monoclinic Ge3As2P (No. 12) by r2SCAN meta-GGA -> shear elastic modulus 19 GPa, E-modulus 45 GPa
monoclinic Ba2CoO4 (No. 14) by r2SCAN meta-GGA -> shear elastic modulus 31 GPa, E-modulus 81 GPa
cubic Cr12Rh17 (No. 217) by r2SCAN meta-GGA -> shear elastic modulus 70 GPa, E-modulus 188 GPa
orthorhombic Pb2MgO5 (No. 63) by r2SCAN meta-GGA -> shear elastic modulus 44 GPa, E-modulus 118 GPa
cubic Th3TlC (No. 221) by r2SCAN+rVV10 -> shear elastic modulus 54 GPa, E-modulus 135 GPa
monoclinic Ba8MnNb7O28 (No. 8) by r2SCAN meta-GGA -> shear elastic modulus 14 GPa, E-modulus 39 GPa
monoclinic WRh7 (No. 12) by r2SCAN meta-GGA -> shear elastic modulus 153 GPa, E-modulus 391 GPa
rhombohedral Ti3WC4 (No. 166) by r2SCAN+rVV10 -> shear elastic modulus 220 GPa, E-modulus 529 GPa
triclinic K2CoCr4O14·2H2O (No. 2) by r2SCAN+rVV10 -> shear elastic modulus 12 GPa, E-modulus 32 GPa
BaAlSiH (P3m1) by r2SCAN meta-GGA -> shear elastic modulus 42 GPa, E-modulus 99 GPa
RbRu2S2 (I4/mmm) by r2SCAN meta-GGA -> shear elastic modulus 41 GPa, E-modulus 103 GPa
La2InTe (Cmcm) by r2SCAN+rVV10 -> shear elastic modulus 28 GPa, E-modulus 73 GPa
orthorhombic Ba3CoO5 (No. 62) by r2SCAN meta-GGA -> shear elastic modulus 28 GPa, E-modulus 74 GPa
monoclinic InHf6N3 (No. 11) by DFT (PBEsol) -> shear elastic modulus 78 GPa, E-modulus 203 GPa
orthorhombic GaAl2N3 (No. 36) by r2SCAN+rVV10 -> shear elastic modulus 125 GPa, E-modulus 314 GPa
monoclinic CuGa5Te8 (No. 5) by r2SCAN+rVV10 -> shear elastic modulus 23 GPa, E-modulus 58 GPa
rhombohedral RbMn4Se8 (No. 166) by r2SCAN meta-GGA -> shear elastic modulus 11 GPa, E-modulus 27 GPa
Cu2GaTe3 (Imm2) by r2SCAN+rVV10 -> shear elastic modulus 21 GPa, E-modulus 56 GPa
Mg5AgGa2 (Pbam) by r2SCAN meta-GGA -> shear elastic modulus 19 GPa, E-modulus 51 GPa
hexagonal Zr3TlC2 (No. 194) by r2SCAN meta-GGA -> shear elastic modulus 97 GPa, E-modulus 239 GPa
orthorhombic Y2Te3 (yttrium sesquitelluride) (No. 70) by r2SCAN+rVV10 -> shear elastic modulus 23 GPa, E-modulus 57 GPa
orthorhombic Ba2Sn (No. 62) by r2SCAN meta-GGA -> shear elastic modulus 11 GPa, E-modulus 29 GPa
tetragonal Mg4Hg (No. 87) by r2SCAN meta-GGA -> shear elastic modulus 13 GPa, E-modulus 35 GPa
orthorhombic Mg5Rh6Sb (No. 71) by r2SCAN+rVV10 -> shear elastic modulus 84 GPa, E-modulus 210 GPa